DFT results

the study of adsorption in HSE06 (starting from r²SCAN's structures) run on (001)-oriented triclinic bismuth copper bromide BiCuBr4 surface (P-1, #2) finished: ΔE_ads(CO) at the HSE06 level = -0.50 eV
the study of adsorption in HSE06 (starting from r²SCAN's structures) run on (100)-oriented monoclinic Co4Sc3Cr2V3O16 surface (P21, #4) finished: ΔE_ads(CO) at the HSE06 level = -1.26 eV
the study of adsorption in HSE06 (starting from r²SCAN's structures) run on (001)-oriented monoclinic cesium niobium oxide CsNb8O14 surface (C2/m, #12) finished: ΔE_ads(CO) at the HSE06 level = -0.75 eV
the study of adsorption in HSE06 (starting from r²SCAN's structures) run on (001)-oriented monoclinic barium scandium telluride BaSc2Te4 surface (P2/m, #10) finished: ΔE_ads(CO) at the HSE06 level = -0.26 eV
the study of adsorption in HSE06 (starting from r²SCAN's structures) run on (10-10)-oriented wurtzite MnTe surface, slab: large finished: ΔE_ads(CO) at the HSE06 level = 0.00 eV
the study of adsorption in HSE06 (starting from r²SCAN's structures) run on (001)-oriented tetragonal silver copper tantalum selenide AgCu2TaSe4 surface (P-42m, #111), slab: large finished: ΔE_ads(CO) at the HSE06 level = -0.83 eV
the study of adsorption in HSE06 (starting from r²SCAN's structures) run on (112)-oriented tetragonal silver bismuth fluoride AgBiF4 surface (I41/amd, #141), slab: large finished: ΔE_ads(CO) at the HSE06 level = -0.38 eV
the study of adsorption in HSE06 (starting from r²SCAN+rVV10's structures) run on Li2ThI6 (P-31c), (10-10) surface, slab: large finished: ΔE_ads(CO) at the HSE06 level = -0.18 eV
the study of adsorption in HSE06 (starting from r²SCAN+rVV10's structures) run on Na8Au2Te5Cl30 (P-1), (001) surface, slab: large finished: ΔE_ads(CO) at the HSE06 level = -0.70 eV
the study of adsorption in HSE06 (starting from r²SCAN's structures) run on BeZnSi2As4 (Pc), (010) surface finished: ΔE_ads(CO) at the HSE06 level = -0.33 eV
the study of adsorption in HSE06 (starting from r²SCAN+rVV10's structures) run on Nb3F7 (I4/mmm), (001) surface, slab: large finished: ΔE_ads(CO) at the HSE06 level = -0.50 eV
the study of adsorption in HSE06 (starting from r²SCAN's structures) run on (001)-oriented triclinic nickel osmium oxide Ni37Os2O40 surface (P-1, #2) finished: ΔE_ads(CO) at the HSE06 level = -3.29 eV
the study of adsorption in HSE06 (starting from r²SCAN+rVV10's structures) run on (110)-oriented monoclinic AgMg3Pd(PO4)3 surface (C2/c, #15), slab: large finished: ΔE_ads(CO) at the HSE06 level = -0.80 eV
the study of adsorption in HSE06 (starting from r²SCAN+rVV10's structures) run on (001)-oriented orthorhombic silver molybdenum oxide Ag2MoO4 surface (Pnnm, #58) finished: ΔE_ads(CO) at the HSE06 level = -0.42 eV
the study of adsorption in HSE06 (starting from r²SCAN's structures) run on (100)-oriented triclinic AgBi2TaTe2O10 surface (P-1, #2), slab: large finished: ΔE_ads(CO) at the HSE06 level = -0.74 eV
the study of adsorption in HSE06 (starting from r²SCAN+rVV10's structures) run on W9Se6S11 (C2/m), (001) surface, slab: large finished: ΔE_ads(CO) at the HSE06 level = -0.60 eV
the study of adsorption in HSE06 (starting from r²SCAN+rVV10's structures) run on ReI3 (Pmmn), (001) surface finished: ΔE_ads(CO) at the HSE06 level = -0.01 eV
the study of adsorption in HSE06 (starting from r²SCAN's structures) run on (100)-oriented tetragonal ZnAl2SiAs4 surface (I-4, #82), slab: large finished: ΔE_ads(CO) at the HSE06 level = -0.53 eV
the study of adsorption in HSE06 (starting from r²SCAN's structures) run on PdAlF5 (C2/c), (001) surface finished: ΔE_ads(CO) at the HSE06 level = -0.85 eV
the study of adsorption in HSE06 (starting from r²SCAN's structures) run on (110)-oriented tetragonal BeZnGeSiAs4 surface (I-4, #82), slab: large finished: ΔE_ads(CO) at the HSE06 level = -0.61 eV
the study of adsorption in HSE06 (starting from r²SCAN's structures) run on (001)-oriented tetragonal magnesium nickel vanadium oxide Mg13Ni4VO18 surface (P4/nmm, #129) finished: ΔE_ads(CO) at the HSE06 level = -1.09 eV, ΔE_ads(H2O) at the HSE06 level = -0.54 eV, HSE06-calculated ΔΔE_ads(CO − H2O) = -0.55 eV
the study of adsorption in HSE06 (starting from r²SCAN+rVV10's structures) run on (100)-oriented triclinic ZrGe8Si3Se24 surface (P1, #1), slab: large finished: ΔE_ads(CO) at the HSE06 level = -0.61 eV
the study of adsorption in HSE06 (starting from r²SCAN's structures) run on Al2WO6 (P42/mnm), (110) surface, slab: large finished: ΔE_ads(CO) at the HSE06 level = -0.40 eV
the study of adsorption in HSE06 (starting from r²SCAN's structures) run on (001)-oriented tetragonal CuGa3P2S2 surface (P-4m2, #115), slab: large finished: ΔE_ads(CO) at the HSE06 level = -0.49 eV